Relaxed structures from a DFT study of an Al vacancy near the interface of pseudomorphic Al0.25Ga0.75N on GaN(0001)

They can include metastable forms and reference structures, such as a clean host or a free molecule. Learned potentials proposed many of the starting structures, and made any amorphous part.

A periodic cell (Al19Ga140N160, charge +3), relaxed in r2SCAN:
319
Lattice="12.7344 0 0 0 11.0283 0 0 0 25.7721" pbc="T T T"
N 6.346 1.879 0.613
N 3.162 1.849 0.674
N 9.533 1.852 0.658
N 12.716 1.852 0.712
N 1.567 4.609 0.721
N 4.758 4.609 0.68
N 7.939 4.611 0.687
N 11.125 4.607 0.705
N 3.163 7.37 0.721
N 6.353 7.372 0.675
N 9.533 7.372 0.703
N 12.716 7.365 0.663
N 1.577 10.119 0.711
N 4.758 10.123 0.716
N 7.942 10.132 0.707
N 11.125 10.123 0.706
Ga 4.753 0.941 1.338
Ga 7.943 0.947 1.333
Ga 6.341 3.693 1.337
Ga 1.572 0.927 1.363
Ga 11.124 0.929 1.356
Ga 3.156 3.682 1.358
Ga 9.55 3.672 1.362
Ga 12.715 3.686 1.374
Ga 1.563 6.453 1.363
Ga 4.762 6.46 1.357
Ga 7.937 6.475 1.366
Ga 11.134 6.452 1.353
Ga 3.16 9.205 1.378
Ga 6.352 9.203 1.365
Ga 9.54 9.21 1.367
Ga 12.717 9.194 1.354
N 1.58 0.93 3.299
N 4.768 0.937 3.275
N 7.939 0.938 3.272
N 11.125 0.931 3.294
N 3.173 3.687 3.291
N 6.354 3.687 3.27
N 9.535 3.686 3.29
N 12.719 3.686 3.306
N 1.576 6.446 3.301
N 4.765 6.443 3.292
N 7.945 6.444 3.294
N 11.13 6.445 3.293
N 3.172 9.203 3.308
N 6.355 9.2 3.298
N 9.536 9.203 3.3
N 12.721 9.199 3.295
Ga 3.173 1.848 3.945
Ga 9.535 1.847 3.945
Ga 6.354 1.852 3.942
Ga 1.579 4.607 3.948
Ga 4.763 4.606 3.943
Ga 7.944 4.605 3.942
Ga 11.13 4.609 3.949
Ga 3.17 7.362 3.95
Ga 9.541 7.364 3.948
Ga 4.765 10.125 3.945
Ga 7.946 10.126 3.943
Ga 11.132 10.12 3.947
Ga 12.72 1.847 3.95
Ga 6.353 7.364 3.952
Ga 12.721 7.364 3.952
Ga 1.577 10.119 3.951
N 3.178 1.844 5.887
N 6.359 1.847 5.883
N 9.54 1.845 5.886
N 12.726 1.844 5.892
N 1.585 4.601 5.891
N 4.77 4.601 5.885
N 7.948 4.601 5.884
N 11.132 4.602 5.89
N 3.177 7.359 5.892
N 6.359 7.36 5.892
N 9.541 7.36 5.89
N 12.726 7.359 5.893
N 1.583 10.116 5.893
N 4.768 10.12 5.888
N 7.95 10.12 5.886
N 11.134 10.116 5.89
Ga 1.585 0.925 6.535
Ga 4.769 0.927 6.535
Ga 7.949 0.927 6.535
Ga 11.134 0.925 6.534
Ga 3.177 3.682 6.534
Ga 6.359 3.683 6.536
Ga 9.541 3.683 6.533
Ga 12.727 3.682 6.534
Ga 1.584 6.439 6.535
Ga 4.767 6.438 6.535
Ga 7.951 6.439 6.533
Ga 11.134 6.44 6.535
Ga 3.177 9.198 6.535
Ga 6.359 9.2 6.533
Ga 9.542 9.198 6.534
Ga 12.726 9.197 6.536
N 1.59 0.922 8.484
N 4.773 0.922 8.485
N 7.953 0.922 8.484
N 11.138 0.922 8.483
N 3.182 3.678 8.483
N 6.363 3.678 8.486
N 9.546 3.679 8.482
N 12.731 3.679 8.485
N 1.589 6.436 8.483
N 4.772 6.434 8.483
N 7.955 6.434 8.482
N 11.139 6.436 8.483
N 3.182 9.193 8.486
N 6.363 9.194 8.483
N 9.546 9.194 8.484
N 12.731 9.193 8.484
Ga 3.181 1.84 9.121
Ga 6.364 1.839 9.124
Ga 9.547 1.84 9.118
Ga 12.732 1.839 9.119
Ga 1.591 4.598 9.12
Ga 4.772 4.597 9.123
Ga 7.956 4.598 9.122
Ga 11.139 4.598 9.118
Ga 3.181 7.353 9.12
Ga 6.364 7.354 9.116
Ga 9.547 7.353 9.118
Ga 12.732 7.354 9.118
Ga 1.588 10.112 9.12
Ga 4.773 10.113 9.123
Ga 7.954 10.113 9.121
Ga 11.141 10.112 9.118
N 0.003 1.834 11.075
N 3.187 1.836 11.077
N 6.368 1.833 11.085
N 9.551 1.835 11.074
N 1.597 4.595 11.076
N 4.776 4.594 11.081
N 7.961 4.594 11.079
N 11.143 4.594 11.074
N 0.003 7.35 11.071
N 3.185 7.347 11.077
N 9.552 7.347 11.074
N 6.367 7.35 11.07
N 1.592 10.108 11.078
N 4.778 10.11 11.083
N 7.957 10.11 11.08
N 11.147 10.108 11.074
Ga 1.595 0.916 11.708
Ga 4.775 0.918 11.714
Ga 7.962 0.918 11.71
Ga 11.145 0.917 11.703
Ga 0.003 3.674 11.695
Ga 3.184 3.673 11.708
Ga 6.369 3.674 11.702
Ga 9.555 3.674 11.703
Ga 1.593 6.431 11.71
Ga 4.778 6.433 11.707
Ga 7.959 6.434 11.705
Ga 11.147 6.432 11.705
Ga 0.002 9.185 11.707
Ga 3.183 9.185 11.698
Ga 6.368 9.184 11.707
Ga 9.555 9.187 11.692
N 0.01 3.671 13.649
N 9.558 9.184 13.646
N 1.63 0.929 13.676
N 4.751 0.931 13.695
N 7.993 0.931 13.688
N 11.121 0.93 13.669
N 3.189 3.635 13.677
N 9.56 3.636 13.668
N 6.373 3.669 13.665
N 1.569 6.444 13.678
N 4.811 6.444 13.675
N 7.933 6.449 13.672
N 11.181 6.446 13.669
N 0.007 9.148 13.673
N 6.371 9.144 13.677
N 3.188 9.179 13.655
Ga 0.007 1.833 14.272
Al 3.182 1.837 14.264
Ga 6.374 1.833 14.279
Al 9.566 1.835 14.253
Ga 1.599 4.589 14.281
Ga 4.775 4.593 14.273
Ga 7.975 4.595 14.266
Ga 11.154 4.592 14.272
Al 0.007 7.345 14.265
Ga 3.191 7.341 14.284
Al 6.371 7.34 14.27
Ga 9.56 7.345 14.272
Ga 1.596 10.101 14.277
Ga 4.779 10.092 14.27
Ga 7.966 10.091 14.264
Ga 11.151 10.102 14.272
N 3.183 1.838 16.177
N 9.573 1.832 16.157
N 0.011 1.866 16.241
N 4.812 4.571 16.247
N 7.95 4.578 16.231
N 11.19 4.57 16.236
N 0.012 7.342 16.168
N 6.367 7.335 16.177
N 9.565 7.378 16.237
N 1.633 10.079 16.247
N 4.749 10.069 16.249
N 7.999 10.066 16.24
N 11.122 10.082 16.239
N 6.378 1.864 16.304
N 1.579 4.566 16.254
N 3.198 7.369 16.259
Ga 1.595 0.907 16.829
Ga 4.741 0.89 16.779
Ga 8.019 0.887 16.769
Ga 11.157 0.91 16.824
Al 0.011 3.669 16.827
Ga 3.197 3.67 16.846
Al 6.388 3.713 16.792
Ga 9.57 3.669 16.824
Ga 1.592 6.426 16.836
Ga 7.97 6.435 16.834
Ga 11.16 6.426 16.831
Ga 0.007 9.171 16.829
Al 3.184 9.167 16.835
Ga 6.375 9.161 16.829
Al 9.571 9.171 16.824
Ga 4.789 6.418 16.856
N 0.021 3.667 18.729
N 6.402 3.686 18.724
N 3.195 9.164 18.742
N 9.563 9.182 18.727
N 1.637 0.922 18.801
N 4.744 0.917 18.818
N 8.02 0.911 18.799
N 11.122 0.927 18.794
N 3.219 3.631 18.842
N 9.573 3.624 18.778
N 1.569 6.441 18.807
N 11.186 6.442 18.797
N 7.934 6.452 18.788
N 0.007 9.141 18.799
N 6.371 9.132 18.808
Ga 6.389 1.83 18.943
N 4.824 6.395 18.858
Ga 0.009 1.839 19.374
Al 3.177 1.83 19.386
Al 9.579 1.845 19.368
Ga 4.836 4.533 19.438
Ga 1.595 4.588 19.388
Ga 8.004 4.599 19.44
Ga 11.161 4.585 19.391
Al 0.006 7.341 19.394
Ga 3.193 7.324 19.402
Al 6.384 7.325 19.405
Ga 9.562 7.342 19.391
Ga 1.599 10.086 19.387
Ga 4.777 10.07 19.377
Ga 7.976 10.07 19.366
Ga 11.15 10.097 19.386
N 3.151 1.833 21.289
N 0.006 1.883 21.347
N 9.575 1.854 21.27
N 8.049 4.645 21.315
N 0.009 7.346 21.291
N 6.371 7.346 21.306
N 7.987 10.077 21.346
N 1.569 4.574 21.359
N 11.207 4.573 21.354
N 3.207 7.336 21.373
N 9.57 7.407 21.354
N 1.629 10.07 21.359
N 4.742 10.062 21.355
N 11.115 10.101 21.358
N 4.892 4.461 21.551
Ga 9.535 3.716 21.933
Ga 7.975 6.405 21.932
Ga 11.15 6.428 21.949
Ga 8.28 0.767 22.041
Ga 1.531 0.886 21.971
Ga 11.184 0.923 21.962
Ga 3.079 3.625 22.025
Al 12.729 3.679 21.962
Ga 1.575 6.431 21.977
Ga 4.818 6.461 22.03
Al 3.154 9.13 21.968
Ga 6.373 9.162 21.985
Al 9.586 9.162 21.958
Ga 12.727 9.167 21.965
Ga 4.451 0.746 22.066
N 5.755 3.539 22.189
N 5.92 3.61 23.456
N 9.533 9.224 23.849
N 1.601 0.941 23.918
N 4.692 0.922 23.92
N 7.971 0.969 23.888
N 11.084 0.956 23.913
N 3.105 3.637 23.946
N 9.539 3.644 23.908
N 12.712 3.676 23.855
N 1.535 6.463 23.928
N 7.906 6.486 23.912
N 11.16 6.465 23.915
N 3.161 9.202 23.854
N 6.354 9.162 23.928
N 12.715 9.161 23.919
N 4.782 6.508 23.957
Ga 6.324 1.813 24.454
Ga 12.712 1.853 24.548
Ga 11.166 4.615 24.537
Ga 4.623 4.69 24.545
Ga 9.565 7.404 24.535
Al 12.714 7.368 24.546
Ga 1.568 10.112 24.546
Ga 11.132 10.125 24.54
Al 3.123 1.849 24.581
Al 9.554 1.869 24.559
Ga 1.523 4.617 24.563
Ga 8.184 4.757 24.592
Ga 3.134 7.388 24.561
Al 6.355 7.369 24.57
Ga 4.747 10.067 24.569
Ga 7.944 10.092 24.558

A periodic cell (Al19Ga140N160, charge +2, net moment 1 μB), relaxed in r2SCAN:
319
Lattice="12.7344 0 0 0 11.0283 0 0 0 25.7721" pbc="T T T"
N 4.807 4.549 0.612
N 7.949 4.558 0.643
N 0 1.818 0.715
N 3.182 1.813 0.669
N 6.374 1.808 0.701
N 9.556 1.811 0.683
N 1.594 4.573 0.7
N 11.145 4.572 0.719
N 0 7.33 0.662
N 3.188 7.326 0.699
N 6.373 7.325 0.657
N 9.549 7.324 0.712
N 1.595 10.085 0.713
N 4.777 10.079 0.72
N 7.963 10.074 0.723
N 11.139 10.083 0.715
Ga 4.764 0.895 1.348
Ga 3.197 3.65 1.315
Ga 6.366 3.646 1.337
Ga 9.549 3.647 1.34
Ga 1.589 6.414 1.341
Ga 4.782 6.392 1.311
Ga 7.95 6.401 1.333
Ga 0.004 9.161 1.35
Ga 1.597 0.898 1.351
Ga 7.969 0.889 1.358
Ga 11.147 0.896 1.36
Ga 0.01 3.652 1.363
Ga 11.156 6.416 1.356
Ga 3.183 9.161 1.359
Ga 6.366 9.155 1.357
Ga 9.554 9.164 1.371
N 1.594 0.903 3.296
N 4.776 0.901 3.291
N 7.96 0.899 3.297
N 11.142 0.901 3.301
N 0.002 3.659 3.302
N 3.192 3.661 3.269
N 6.369 3.657 3.278
N 9.546 3.658 3.284
N 1.59 6.417 3.288
N 4.779 6.406 3.265
N 7.958 6.407 3.277
N 11.145 6.417 3.296
N 0 9.171 3.295
N 3.184 9.17 3.3
N 6.367 9.165 3.298
N 9.551 9.169 3.307
Ga 0.002 1.82 3.943
Ga 3.185 1.826 3.933
Ga 6.367 1.82 3.936
Ga 9.551 1.821 3.942
Ga 1.599 4.579 3.93
Ga 4.777 4.576 3.93
Ga 7.957 4.575 3.937
Ga 11.142 4.578 3.938
Ga 0.003 7.335 3.943
Ga 3.188 7.329 3.928
Ga 6.365 7.326 3.932
Ga 9.549 7.329 3.94
Ga 1.593 10.092 3.94
Ga 4.775 10.091 3.939
Ga 7.957 10.088 3.945
Ga 11.145 10.09 3.945
N -0.001 1.827 5.891
N 3.184 1.83 5.883
N 6.367 1.829 5.884
N 9.549 1.829 5.889
N 1.594 4.584 5.881
N 4.776 4.584 5.88
N 7.957 4.583 5.884
N 11.14 4.584 5.886
N -0.001 7.341 5.89
N 3.186 7.339 5.88
N 6.366 7.338 5.881
N 9.547 7.339 5.888
N 1.591 10.098 5.888
N 4.775 10.099 5.887
N 7.958 10.098 5.891
N 11.141 10.098 5.893
Ga 1.592 0.909 6.526
Ga 4.774 0.91 6.525
Ga 7.957 0.91 6.529
Ga 11.141 0.909 6.53
Ga 0 3.667 6.526
Ga 3.184 3.667 6.525
Ga 6.365 3.666 6.529
Ga 9.549 3.667 6.53
Ga 1.593 6.422 6.524
Ga 4.775 6.421 6.526
Ga 7.956 6.421 6.529
Ga 11.141 6.422 6.529
Ga 0 9.181 6.53
Ga 3.183 9.178 6.525
Ga 6.365 9.178 6.526
Ga 9.549 9.179 6.53
N 1.59 0.917 8.478
N 4.774 0.917 8.478
N 7.956 0.917 8.482
N 11.139 0.917 8.483
N 3.182 3.674 8.478
N 6.365 3.674 8.483
N 9.547 3.674 8.483
N 12.731 3.674 8.482
N 1.59 6.431 8.476
N 4.774 6.43 8.479
N 7.956 6.429 8.482
N 11.139 6.43 8.482
N 3.181 9.187 8.479
N 6.364 9.186 8.479
N 9.548 9.187 8.485
N 12.732 9.188 8.481
Ga 3.181 1.836 9.112
Ga 6.364 1.835 9.118
Ga 9.548 1.837 9.117
Ga 12.733 1.835 9.115
Ga 1.591 4.594 9.114
Ga 4.771 4.594 9.117
Ga 7.957 4.594 9.12
Ga 11.138 4.593 9.118
Ga 3.181 7.35 9.114
Ga 9.547 7.349 9.119
Ga 6.364 7.35 9.116
Ga 12.733 7.35 9.112
Ga 1.589 10.108 9.115
Ga 4.774 10.108 9.113
Ga 7.954 10.108 9.116
Ga 11.141 10.108 9.117
N 3.179 1.843 11.066
N 6.363 1.843 11.078
N 9.546 1.845 11.075
N 12.731 1.84 11.074
N 1.59 4.602 11.071
N 4.769 4.601 11.077
N 7.957 4.602 11.082
N 11.134 4.601 11.078
N 3.179 7.357 11.072
N 6.364 7.359 11.074
N 9.545 7.355 11.08
N 12.73 7.358 11.067
N 1.586 10.116 11.073
N 4.774 10.117 11.072
N 7.952 10.117 11.075
N 11.14 10.116 11.076
Ga 1.59 0.926 11.707
Ga 4.768 0.926 11.705
Ga 7.955 0.926 11.707
Ga 11.138 0.926 11.707
Ga 3.177 3.679 11.705
Ga 6.362 3.682 11.7
Ga 9.545 3.68 11.712
Ga 12.732 3.681 11.693
Ga 1.586 6.44 11.704
Ga 4.77 6.442 11.704
Ga 7.952 6.44 11.711
Ga 11.142 6.441 11.703
Ga 3.18 9.198 11.695
Ga 6.361 9.199 11.707
Ga 9.545 9.199 11.696
Ga 12.731 9.195 11.705
N 12.729 3.688 13.646
N 3.18 9.208 13.648
N 7.982 0.95 13.675
N 1.619 0.951 13.673
N 4.739 0.952 13.671
N 11.106 0.95 13.675
N 3.175 3.651 13.67
N 6.361 3.69 13.662
N 9.541 3.653 13.691
N 1.555 6.465 13.668
N 4.798 6.468 13.669
N 7.922 6.463 13.688
N 11.169 6.465 13.671
N 6.36 9.175 13.675
N 9.543 9.208 13.652
N 12.73 9.168 13.671
Ga 6.358 1.846 14.277
Al 9.543 1.842 14.268
Al 3.179 1.85 14.272
Ga 12.732 1.851 14.278
Ga 1.586 4.61 14.275
Ga 4.759 4.614 14.27
Ga 7.948 4.608 14.283
Ga 11.144 4.611 14.268
Ga 3.174 7.371 14.276
Al 6.353 7.374 14.259
Ga 9.552 7.372 14.269
Al 12.733 7.367 14.265
Ga 1.587 10.124 14.279
Ga 4.766 10.13 14.286
Ga 7.951 10.126 14.285
Ga 11.141 10.122 14.278
N 9.54 1.842 16.178
N 3.185 1.853 16.175
N 6.358 1.891 16.246
N 12.73 1.892 16.244
N 1.55 4.599 16.236
N 4.784 4.604 16.232
N 11.172 4.598 16.241
N 3.173 7.416 16.238
N 6.351 7.387 16.161
N 9.553 7.418 16.242
N 12.728 7.37 16.166
N 1.616 10.112 16.243
N 11.109 10.109 16.244
N 7.916 4.598 16.3
N 4.737 10.126 16.256
N 7.981 10.121 16.258
Ga 1.596 0.94 16.84
Ga 11.142 0.933 16.836
Al 0.001 3.693 16.832
Ga 3.164 3.688 16.838
Al 6.311 3.683 16.804
Ga 9.577 3.667 16.787
Ga 1.583 6.456 16.837
Ga 4.761 6.462 16.832
Ga 7.943 6.505 16.778
Ga 11.15 6.459 16.831
Ga 0 9.201 16.836
Al 3.176 9.216 16.84
Ga 6.352 9.218 16.842
Al 9.547 9.223 16.834
Ga 7.942 0.947 16.861
Ga 4.767 0.951 16.867
N 6.323 3.712 18.733
N 12.716 3.695 18.731
N 3.185 9.231 18.737
N 9.539 9.219 18.738
N 1.623 0.96 18.804
N 11.101 0.957 18.803
N 3.162 3.654 18.784
N 9.544 3.651 18.815
N 1.554 6.476 18.798
N 4.8 6.494 18.779
N 7.919 6.498 18.802
N 11.165 6.47 18.803
N 6.359 9.186 18.809
N 12.731 9.169 18.801
N 4.773 0.997 18.859
N 7.96 0.983 18.852
Ga 7.935 4.625 18.965
Al 9.547 1.838 19.4
Ga 0.001 1.862 19.396
Al 3.176 1.872 19.411
Ga 1.581 4.614 19.399
Ga 11.151 4.616 19.389
Al 0.001 7.371 19.398
Ga 3.176 7.392 19.403
Al 6.333 7.386 19.381
Ga 9.56 7.391 19.38
Ga 1.593 10.13 19.404
Ga 7.949 10.132 19.404
Ga 11.143 10.122 19.391
Ga 4.763 10.151 19.412
Ga 6.37 1.942 19.486
Ga 4.726 4.646 19.451
N 9.56 1.802 21.294
N 3.171 1.861 21.3
N 4.628 4.689 21.311
N 6.334 7.39 21.276
N 12.713 7.354 21.291
N 12.725 1.887 21.361
N 1.5 4.598 21.351
N 11.129 4.58 21.36
N 9.547 7.398 21.352
N 3.158 7.458 21.357
N 1.612 10.115 21.366
N 7.985 10.098 21.373
N 11.117 10.085 21.355
N 4.744 10.169 21.379
N 6.428 2.032 21.596
Ga 3.169 3.709 21.938
Ga 4.731 6.429 21.946
Ga 1.596 0.937 21.975
Ga 8.013 0.89 22.033
Ga 11.186 0.883 21.981
Ga 4.727 0.997 22.036
Al 0.009 3.677 21.974
Ga 11.155 6.442 21.985
Ga 1.589 6.45 21.953
Ga 0.013 9.178 21.971
Al 3.172 9.229 21.973
Ga 6.326 9.246 21.984
Al 9.569 9.223 21.974
Ga 9.756 3.491 22.075
Ga 7.913 6.786 22.061
N 6.8 3.294 22.234
N 6.464 3.467 23.62
N 1.621 0.923 23.928
N 11.113 0.913 23.927
N 3.169 3.601 23.902
N 9.572 3.595 23.94
N 12.727 3.658 23.86
N 1.557 6.436 23.912
N 4.816 6.426 23.904
N 7.916 6.409 23.902
N 11.18 6.431 23.926
N 0.001 9.132 23.923
N 6.367 9.119 23.927
N 9.555 9.15 23.858
N 3.181 9.172 23.863
N 4.723 0.901 23.964
N 8.025 0.874 23.959
Ga 4.762 4.553 24.408
Ga 0.006 1.824 24.547
Ga 7.959 4.534 24.477
Ga 1.591 4.58 24.527
Al 0.013 7.338 24.544
Ga 3.177 7.334 24.526
Ga 1.595 10.091 24.541
Ga 11.149 10.078 24.548
Ga 6.373 1.717 24.552
Al 3.168 1.819 24.556
Al 9.564 1.778 24.587
Ga 11.178 4.587 24.566
Al 6.335 7.326 24.555
Ga 9.58 7.332 24.559
Ga 7.972 10.047 24.563
Ga 4.755 10.067 24.556

A periodic cell (Al19Ga140N160, charge +1), relaxed in r2SCAN:
319
Lattice="12.7344 0 0 0 11.0283 0 0 0 25.7721" pbc="T T T"
N 9.523 1.835 0.638
N 7.901 4.565 0.617
N 6.352 7.335 0.64
N 3.15 1.818 0.679
N 6.332 1.837 0.663
N 12.706 1.828 0.709
N 1.559 4.583 0.716
N 4.756 4.567 0.665
N 11.108 4.583 0.684
N 3.166 7.335 0.708
N 9.522 7.338 0.682
N 12.712 7.341 0.661
N 1.573 10.091 0.713
N 4.754 10.088 0.713
N 7.936 10.101 0.7
N 11.116 10.1 0.704
Ga 1.563 0.903 1.349
Ga 4.744 0.905 1.333
Ga 7.937 0.919 1.316
Ga 11.106 0.914 1.332
Ga 3.155 3.654 1.333
Ga 6.336 3.66 1.334
Ga 9.51 3.665 1.305
Ga 12.698 3.665 1.347
Ga 1.563 6.426 1.342
Ga 4.766 6.416 1.319
Ga 7.93 6.409 1.305
Ga 11.122 6.425 1.325
Ga 6.35 9.166 1.334
Ga 9.526 9.177 1.339
Ga 12.709 9.173 1.339
Ga 3.162 9.172 1.356
N 1.572 0.91 3.297
N 4.758 0.91 3.284
N 7.938 0.914 3.271
N 11.117 0.913 3.285
N 3.166 3.666 3.284
N 6.348 3.666 3.279
N 9.523 3.67 3.263
N 12.71 3.668 3.294
N 1.572 6.426 3.292
N 4.762 6.419 3.274
N 7.94 6.416 3.262
N 11.125 6.426 3.278
N 3.166 9.179 3.301
N 6.351 9.174 3.284
N 9.531 9.179 3.287
N 12.715 9.18 3.291
Ga 3.166 1.829 3.933
Ga 6.349 1.829 3.928
Ga 9.528 1.834 3.923
Ga 12.712 1.829 3.933
Ga 1.573 4.587 3.93
Ga 4.757 4.586 3.928
Ga 7.94 4.586 3.925
Ga 11.117 4.588 3.923
Ga 3.17 7.339 3.93
Ga 6.353 7.337 3.924
Ga 9.53 7.34 3.921
Ga 12.715 7.344 3.934
Ga 1.573 10.099 3.937
Ga 4.762 10.099 3.93
Ga 7.941 10.103 3.923
Ga 11.123 10.102 3.929
N 3.174 1.833 5.885
N 6.356 1.834 5.88
N 9.537 1.836 5.877
N 12.722 1.833 5.886
N 1.581 4.589 5.883
N 4.765 4.59 5.881
N 7.947 4.59 5.877
N 11.128 4.59 5.878
N 3.176 7.345 5.884
N 6.358 7.345 5.878
N 9.538 7.346 5.876
N 12.723 7.347 5.886
N 1.581 10.103 5.889
N 4.766 10.104 5.883
N 7.948 10.107 5.878
N 11.131 10.105 5.883
Ga 1.581 0.915 6.526
Ga 4.766 0.914 6.525
Ga 7.948 0.915 6.522
Ga 11.13 0.915 6.523
Ga 3.174 3.672 6.525
Ga 6.357 3.671 6.525
Ga 9.539 3.672 6.523
Ga 12.722 3.672 6.523
Ga 1.583 6.428 6.524
Ga 4.767 6.428 6.525
Ga 7.949 6.428 6.523
Ga 11.13 6.428 6.522
Ga 3.175 9.184 6.526
Ga 6.359 9.185 6.521
Ga 9.539 9.185 6.521
Ga 12.723 9.186 6.526
N 1.589 0.919 8.481
N 4.773 0.918 8.481
N 7.955 0.919 8.478
N 11.138 0.919 8.479
N 3.182 3.676 8.48
N 6.364 3.676 8.482
N 9.547 3.676 8.478
N 12.731 3.676 8.482
N 1.59 6.433 8.48
N 4.773 6.432 8.48
N 7.956 6.432 8.478
N 11.138 6.433 8.478
N 3.182 9.189 8.484
N 6.364 9.189 8.478
N 9.546 9.19 8.48
N 12.731 9.19 8.481
Ga 3.182 1.838 9.119
Ga 6.365 1.837 9.12
Ga 9.547 1.838 9.117
Ga 12.732 1.837 9.119
Ga 1.591 4.595 9.12
Ga 4.772 4.596 9.121
Ga 7.957 4.596 9.12
Ga 11.139 4.596 9.118
Ga 3.183 7.35 9.121
Ga 6.365 7.353 9.118
Ga 9.548 7.351 9.118
Ga 12.732 7.352 9.116
Ga 1.589 10.11 9.12
Ga 4.775 10.11 9.121
Ga 7.955 10.11 9.119
Ga 11.14 10.11 9.118
N 0.005 1.839 11.079
N 3.19 1.842 11.076
N 6.371 1.84 11.08
N 9.554 1.842 11.072
N 1.602 4.6 11.079
N 4.779 4.6 11.08
N 7.966 4.601 11.079
N 11.146 4.6 11.077
N 0.007 7.356 11.072
N 3.191 7.353 11.08
N 6.372 7.357 11.075
N 9.555 7.355 11.077
N 1.596 10.114 11.079
N 4.783 10.116 11.081
N 7.959 10.116 11.079
N 11.149 10.115 11.077
Ga 1.6 0.924 11.718
Ga 4.78 0.925 11.721
Ga 7.964 0.926 11.719
Ga 11.145 0.925 11.715
Ga 0.007 3.681 11.704
Ga 3.192 3.678 11.72
Ga 6.373 3.681 11.707
Ga 9.557 3.679 11.715
Ga 1.598 6.438 11.716
Ga 4.784 6.437 11.72
Ga 7.963 6.44 11.716
Ga 11.15 6.439 11.713
Ga 0.006 9.193 11.713
Ga 3.191 9.194 11.708
Ga 6.372 9.193 11.721
Ga 9.555 9.197 11.704
N 1.638 0.945 13.684
N 4.759 0.947 13.689
N 7.997 0.949 13.685
N 11.12 0.948 13.68
N 3.202 3.647 13.687
N 9.564 3.649 13.68
N 0.017 3.685 13.656
N 6.381 3.685 13.66
N 1.578 6.458 13.682
N 4.821 6.455 13.687
N 7.94 6.462 13.682
N 11.187 6.461 13.677
N 0.012 9.164 13.677
N 3.199 9.196 13.662
N 6.377 9.163 13.688
N 9.559 9.203 13.656
Ga 0.013 1.846 14.29
Al 3.199 1.847 14.291
Al 9.56 1.848 14.285
Ga 6.379 1.853 14.305
Ga 1.611 4.602 14.296
Ga 4.794 4.601 14.305
Ga 7.974 4.606 14.29
Ga 11.159 4.605 14.288
Al 0.017 7.361 14.276
Ga 3.201 7.358 14.3
Al 6.379 7.36 14.289
Ga 9.564 7.365 14.289
Ga 1.606 10.116 14.293
Ga 4.787 10.12 14.303
Ga 7.968 10.123 14.297
Ga 11.155 10.119 14.289
N 3.205 1.85 16.196
N 9.558 1.853 16.188
N 0.026 7.364 16.173
N 6.383 7.36 16.193
N 11.128 10.107 16.25
N 0.017 1.883 16.251
N 6.382 1.902 16.277
N 1.595 4.584 16.261
N 4.841 4.58 16.276
N 7.956 4.596 16.252
N 11.2 4.591 16.25
N 3.213 7.393 16.266
N 9.571 7.408 16.251
N 1.643 10.098 16.255
N 4.762 10.11 16.27
N 7.999 10.115 16.264
Ga 11.15 0.937 16.849
Al 0.028 3.686 16.844
Ga 9.575 3.691 16.847
Ga 7.981 6.45 16.849
Ga 11.172 6.454 16.84
Ga 0.015 9.196 16.848
Al 9.565 9.213 16.845
Ga 1.612 0.929 16.851
Ga 4.793 0.941 16.876
Ga 7.969 0.945 16.871
Ga 3.216 3.679 16.874
Al 6.414 3.703 16.876
Ga 1.609 6.446 16.854
Ga 4.804 6.433 16.875
Al 3.203 9.198 16.857
Ga 6.383 9.194 16.86
N 0.042 3.686 18.737
N 9.558 9.23 18.739
N 1.637 0.941 18.811
N 11.112 0.962 18.812
N 6.466 3.731 18.801
N 9.594 3.667 18.812
N 1.588 6.459 18.816
N 7.968 6.48 18.813
N 11.206 6.477 18.798
N 0.011 9.168 18.808
N 3.208 9.19 18.756
N 6.382 9.157 18.825
N 4.777 0.968 18.856
N 7.975 0.979 18.853
N 3.241 3.646 18.853
N 4.841 6.421 18.857
Al 3.187 1.835 19.427
Ga 0.012 1.855 19.407
Al 9.557 1.869 19.406
Ga 1.624 4.6 19.417
Ga 11.2 4.619 19.395
Ga 3.216 7.349 19.422
Al 0.029 7.368 19.405
Al 6.397 7.353 19.412
Ga 9.592 7.401 19.396
Ga 1.612 10.106 19.413
Ga 4.79 10.116 19.421
Ga 7.968 10.136 19.417
Ga 11.151 10.131 19.409
Ga 6.373 1.928 19.466
Ga 4.862 4.556 19.467
Ga 8.057 4.655 19.506
N 3.131 1.797 21.31
N 9.505 1.921 21.294
N 11.221 4.611 21.348
N 6.421 7.3 21.3
N 0.036 7.363 21.294
N 9.589 7.445 21.35
N 12.719 1.881 21.365
N 1.596 4.565 21.377
N 3.252 7.326 21.384
N 1.635 10.062 21.371
N 4.758 10.088 21.381
N 11.103 10.127 21.368
N 7.963 10.169 21.38
N 6.225 2.098 21.515
N 4.944 4.341 21.518
Ga 9.524 3.794 21.886
Ga 8.047 6.369 21.889
Ga 1.554 0.888 21.981
Ga 4.69 0.914 22.015
Ga 7.939 1.022 21.999
Ga 11.108 0.963 21.969
Ga 3.158 3.59 22.016
N 6.189 3.568 22.045
Al 0.009 3.678 21.972
Ga 1.607 6.427 21.98
Ga 4.865 6.373 22.003
Ga 11.178 6.467 21.956
Al 3.198 9.156 21.977
Ga 6.382 9.171 21.978
Al 9.54 9.237 21.97
Ga 12.727 9.189 21.972
N 6.232 3.596 23.606
N 1.583 0.914 23.933
N 4.676 0.895 23.949
N 7.954 0.942 23.927
N 11.069 0.941 23.918
N 9.501 3.643 23.85
N 12.698 3.666 23.86
N 1.539 6.438 23.93
N 4.799 6.419 23.931
N 7.907 6.417 23.853
N 11.162 6.452 23.909
N 6.351 9.127 23.923
N 12.708 9.142 23.924
N 3.162 9.16 23.864
N 9.524 9.188 23.856
N 3.119 3.596 23.951
Ga 7.899 4.565 24.419
Ga 6.302 1.792 24.489
Al 9.518 1.846 24.517
Ga 12.699 1.833 24.535
Ga 1.539 4.582 24.546
Ga 4.705 4.561 24.491
Ga 11.109 4.594 24.506
Ga 3.163 7.334 24.536
Al 6.361 7.326 24.519
Ga 9.533 7.344 24.504
Al 12.716 7.346 24.539
Ga 1.571 10.084 24.538
Ga 4.744 10.064 24.544
Ga 7.941 10.096 24.529
Ga 11.115 10.104 24.528
Al 3.128 1.803 24.569
